First-principles data

| Compound | Symmetry | Case | Method | Remark | γ_surf [J/m2] |
|---|---|---|---|---|---|
| (102)-oriented Mg1 Sc2 Zn3 surface | P4/mmm | - | r2SCAN | - | 1.4 |
| (001)-oriented O5 Sc4 surface | I4/m | - | r2SCAN | - | 1.1 |
| (110)-oriented full-Heusler Ni2MnAl surface | - | - | r2SCAN | - | 1.9 |
| (103)-oriented Ge2 Rh2 Sr1 surface | I4/mmm | - | r2SCAN | - | 1.1 |
| (103)-oriented Ca1 F6 Mg2 surface | P4_2/mnm | - | r2SCAN | - | 0.7 |
| (110)-oriented Mg1 Ni2 Sc6 surface | Immm | spin polarisation off | r2SCAN | - | 1.2 |
| (21-31)-oriented Au5 Ba1 surface | P6/mmm | - | r²SCAN+rVV10 | - | 1.0 |
| (100)-oriented Ca3 O7 Zr2 surface | Cmc2_1 | - | r2SCAN | - | 1.0 |
| K3SiTe3 | C2/m | (11-1) surface | r²SCAN+rVV10 | - | 0.3 |
| (012)-oriented K1 S4 Si1 Y1 surface | P2_1 | - | r2SCAN | - | 0.3 |
| (001)-oriented N1 S3 Sc3 surface | Pnma | - | r2SCAN | - | 0.6 |
| (100)-oriented Ca1 Cu4 P2 surface | P2_1/c | - | r2SCAN | - | 1.0 |
| WBSe | R-3m | (0001) surface | r²SCAN+rVV10 | - | 0.2 |
| (1-20)-oriented O12 Y4 Zr3 surface | P1 | - | r2SCAN | - | 1.1 |
| (10-10)-oriented P4 Rh6 Y1 surface | P-6 | - | r2SCAN | - | 1.6 |
| (101)-oriented Bi1 Te1 Y1 surface | P4/nmm | - | r²SCAN+rVV10 | - | 0.7 |
| (110)-oriented La4 S3 surface | Cmmm | - | r2SCAN | - | 1.0 |
| (101)-oriented Mg1 Te3 Zn2 surface | Cc | - | r²SCAN+rVV10 | - | 0.4 |
| (110)-oriented As1 Ge1 Ir1 surface | Pmn2_1 | - | r2SCAN | - | 1.3 |
| Si5O(PO4)6 (silicon oxide phosphate) | R-3 | (0001) face | r²SCAN+rVV10 | - | 1.5 |
| (100)-oriented Au2 Ca5 N4 surface | P4/ncc | - | r2SCAN | may be polar | 0.9 |
| (001)-oriented Mg2 N8 Si5 surface | Cc | - | r2SCAN | may be polar | 2.5 |
| (001)-oriented Hg1 Te4 Y5 surface | I4/m | - | r²SCAN+rVV10 | - | 0.7 |
| Y2CoIn8 | P4/mmm | (101) surface | r2SCAN | - | 0.9 |
| (20-1)-oriented Ca2 O8 W3 surface | Cm | - | r²SCAN+U | perhaps lowered by a distortion | 1.2 |
| Hf2Pd3Zn | P-3m1 | (0001) surface | r2SCAN | - | 1.4 |
| In4PbBi3 | I4/mcm | (112) surface | r2SCAN | perhaps lowered by a distortion | 0.3 |
| (10-17)-oriented Ta2 W5 surface | R-3m | - | r2SCAN | - | 3.4 |
| (210)-oriented spinel cadmium thioaluminate surface | - | - | r2SCAN | - | 0.7 |
| (110)-oriented Fe2 Ga3 Mn4 surface | I4/mmm | - | r2SCAN | - | 1.4 |
| (151)-oriented Ag5 Mg1 surface | Cmmm | - | r2SCAN | - | 1.0 |
| (102)-oriented Cs2 Sn1 Te5 surface | I4/mcm | - | r²SCAN+rVV10 | - | 0.4 |